DFT results

r²SCAN gives Cd substituting for In (site 2 of 3) in Ag3CuIn4Te8 (P-4, tetragonal) (1 out of 8) a substitution energy E_sub of 0.40 eV.